{"formula": "ordered Zn₀.₇₅Cd₀.₂₅Te", "sg": "Amm2", "xc": "r2SCAN+rVV10", "remark": "doubtful: it includes the strain energy of another functional's geometry", "energy of mixing from ZnTe and CdTe in the P42/mnm structure [meV/atom]": 12.40}
{"formula": "ordered Zn₀.₅Cd₀.₅Te", "sg": "Pmn2₁", "xc": "bond-order (force field)", "remark": "doubtful: it relaxed to a cell whose proportions differ from the given one's by over 8%", "energy of mixing from ZnTe and CdTe in the P42/mnm structure [meV/atom]": 21.49}
{"formula": "ordered Zn₀.₂₅Cd₀.₇₅Te", "sg": "Amm2", "xc": "bond-order (force field)", "energy of mixing from ZnTe and CdTe in the P42/mnm structure [meV/atom]": 16.03}